We ran r2SCAN+rVV10 on wurtzite Al0.75Sc0.25N:Zr with 18.8% cation-site substitution and 6.25% of cation sites vacant for charge compensation (fully relaxed, single Al24Sc12Zr9N48 SQS) (remark: this method missed its lab check) and found that its ε_∞,⊥ is 5.58 and its ε_zz^∞ (z ∥ c) is 5.95. When wurtzite ZnO with Mg on 50% of the cation sites ((0001) film at +2% biaxial strain, one quasi-random Zn24Mg24O48 cell) is calculated with r²SCAN (remark: the same calculation in r2SCAN+rVV10 missed its lab check), the ε_∞,⊥ is 3.40 and the ε_zz^∞ (z ∥ c) is 3.46. We ran DFT-LDA on wurtzite GaN co-doped with Mg (16.7% of cation sites) and Hf (16.7% of cation sites) ((0001) film, biaxial strain ε = +2%, one quasi-random cation arrangement in a Ga32Mg8Hf8N48 cell) (remark: the same calculation in r2SCAN+rVV10 missed its lab check) and found that its ε_∞,⊥ is 6.06 and its ε_zz^∞ (z ∥ c) is 6.26. We ran r2SCAN+rVV10 on wurtzite AlN co-doped with Be (8.33% of cation sites) and Si (8.33% of cation sites) (fully relaxed, single Al40Be4Si4N48 SQS) (remark: this method missed its lab check) and found that its ε_∞,⊥ is 4.24 and its ε_zz^∞ (z ∥ c) is 4.45. We ran DFT-LDA on wurtzite Al0.75Sc0.25N co-doped with Mg (8.33% of cation sites) and Zr (8.33% of cation sites) (fully relaxed, single Al28Sc12Zr4Mg4N48 SQS) (remark: the same calculation in r2SCAN+rVV10 missed its lab check) and found that its ε_∞,⊥ is 5.55 and its ε_zz^∞ (z ∥ c) is 5.91. We ran r2SCAN+rVV10 on wurtzite AlN co-doped with Ca (12.5% of cation sites) and Ti (12.5% of cation sites) (fully relaxed, single Al36Ca6Ti6N48 SQS) (remark: this method missed its lab check) and found that its ε_∞,⊥ is 4.94 and its ε_zz^∞ (z ∥ c) is 5.20. When columnar-ordered Sc-substituted wurtzite GaN (Sc on 41.7% of cation sites, filled columns parallel to the c axis) (Ga28Sc20N48 cell at its equilibrium lattice parameters) is calculated with DFT-LDA (remark: the same calculation in r2SCAN+rVV10 missed its lab check), the ε_∞,⊥ is 6.26 and the ε_zz^∞ (z ∥ c) is 6.39. When C/O co-substituted wurtzite-type Al0.67Sc0.33N with anion fractions x_C = 4.17% and x_O = 4.17% (fully relaxed, single Al32Sc16C2N44O2 SQS) is calculated with r²SCAN (remark: the same calculation in r2SCAN+rVV10 missed its lab check), the ε_∞,⊥ is 5.01 and the ε_zz^∞ (z ∥ c) is 5.37. We ran GGA-PBEsol on C/O co-substituted wurtzite-type Al0.67Sc0.33N with anion fractions x_C = 2.08% and x_O = 2.08% (fully relaxed, single Al32Sc16CN46O SQS) (remark: the same calculation in r2SCAN+rVV10 missed its lab check) and found that its ε_∞,⊥ is 5.43 and its ε_zz^∞ (z ∥ c) is 5.82. When wurtzite GaN co-doped with Mg (25% of cation sites) and Ge (25% of cation sites) (fully relaxed, single Ga24Mg12Ge12N48 SQS) is calculated with HSE (remark: the same calculation in r2SCAN+rVV10 missed its lab check), the ε_∞,⊥ is 4.92 and the ε_zz^∞ (z ∥ c) is 5.06. When wurtzite-type AlN with boron substituted on 8.33% of the cation sites ((0001) film, biaxial strain ε = +3%, one quasi-random cation arrangement in an Al44B4N48 cell) is calculated with GGA-PBEsol (remark: the same calculation in r2SCAN+rVV10 missed its lab check), the ε_∞,⊥ is 4.73 and the ε_zz^∞ (z ∥ c) is 4.89. When wurtzite AlN with Mg on 6.25% of the cation sites and Mo on 2.08% of the cation sites (stress-free, one quasi-random Al44Mg3MoN48 cell) is calculated with DFT-LDA (remark: the same calculation in r2SCAN+rVV10 missed its lab check), the ε_∞,⊥ is 4.74 and the ε_zz^∞ (z ∥ c) is 5.10. When wurtzite AlN co-doped with Sr (8.33% of cation sites) and Ti (8.33% of cation sites) (fully relaxed, single Al40Sr4Ti4N48 SQS) is calculated with GGA-PBEsol (remark: the same calculation in r2SCAN+rVV10 missed its lab check), the ε_∞,⊥ is 5.29 and the ε_zz^∞ (z ∥ c) is 5.59. When wurtzite AlN with Ga on 8.33% of the cation sites (stress-free, one quasi-random Al44Ga4N48 cell) is calculated with DFT-LDA (remark: the same calculation in r2SCAN+rVV10 missed its lab check), the ε_∞,⊥ is 4.53 and the ε_zz^∞ (z ∥ c) is 4.75. When w-ZnO with 4.17% Se on the anion sublattice (Zn48O46Se2 cell at its equilibrium lattice parameters) is calculated with DFT-LDA (remark: the same calculation in r2SCAN+rVV10 missed its lab check), the ε_∞,⊥ is 5.27 and the ε_zz^∞ (z ∥ c) is 5.41. When wurtzite AlN with Zn on 16.7% of the cation sites and Si on 16.7% of the cation sites (stress-free, one quasi-random Al32Zn8Si8N48 cell) is calculated with DFT-LDA (remark: the same calculation in r2SCAN+rVV10 missed its lab check), the ε_∞,⊥ is 4.76 and the ε_zz^∞ (z ∥ c) is 4.98. We ran DFT-LDA on wurtzite AlN co-doped with Mg (8.33% of cation sites) and Si (8.33% of cation sites) ((0001) film, biaxial strain ε = +3%, one quasi-random cation arrangement in an Al40Mg4Si4N48 cell) (remark: the same calculation in r2SCAN+rVV10 missed its lab check) and found that its ε_∞,⊥ is 4.58 and its ε_zz^∞ (z ∥ c) is 4.77. We ran r2SCAN+rVV10 on wurtzite-type Al0.75Sc0.25N with gallium substituted on 16.7% of the cation sites ((0001) film, biaxial strain ε = +3%, one quasi-random cation arrangement in an Al28Sc12Ga8N48 cell) (remark: this method missed its lab check) and found that its ε_∞,⊥ is 5.06 and its ε_zz^∞ (z ∥ c) is 5.28. When wurtzite AlN with Ca on 8.33% of the cation sites and Zr on 8.33% of the cation sites ((0001) film at +1% biaxial strain, one quasi-random Al40Ca4Zr4N48 cell) is calculated with r2SCAN+rVV10 (remark: this method missed its lab check), the ε_∞,⊥ is 4.70 and the ε_zz^∞ (z ∥ c) is 4.91. We ran HSE on wurtzite AlN co-doped with Zn (12.5% of cation sites) and Mo (4.17% of cation sites) (fully relaxed, single Al40Zn6Mo2N48 SQS) (remark: the same calculation in r2SCAN+rVV10 missed its lab check) and found that its ε_∞,⊥ is 4.64 and its ε_zz^∞ (z ∥ c) is 4.96. We ran r2SCAN+rVV10 on wurtzite ZnO with Cd on 25% of the cation sites ((0001) film at +2% biaxial strain, one quasi-random Zn36Cd12O48 cell) (remark: this method missed its lab check) and found that its ε_∞,⊥ is 5.06 and its ε_zz^∞ (z ∥ c) is 4.96. We ran r²SCAN on wurtzite AlN co-doped with Mg (16.7% of cation sites) and Hf (16.7% of cation sites) ((0001) film, biaxial strain ε = 0%, one quasi-random cation arrangement in an Al32Mg8Hf8N48 cell) (remark: the same calculation in r2SCAN+rVV10 missed its lab check) and found that its ε_∞,⊥ is 4.74 and its ε_zz^∞ (z ∥ c) is 4.99. When wurtzite AlN with Sc on 8.33% of the cation sites ((0001) film at -1% biaxial strain, one quasi-random Al44Sc4N48 cell) is calculated with r²SCAN (remark: the same calculation in r2SCAN+rVV10 missed its lab check), the ε_∞,⊥ is 4.36 and the ε_zz^∞ (z ∥ c) is 4.57. We ran GGA-PBEsol on wurtzite-type AlN with scandium substituted on 33.3% of the cation sites ((0001) film, biaxial strain ε = +3%, one quasi-random cation arrangement in an Al32Sc16N48 cell) (remark: the same calculation in r2SCAN+rVV10 missed its lab check) and found that its ε_∞,⊥ is 5.50 and its ε_zz^∞ (z ∥ c) is 5.95.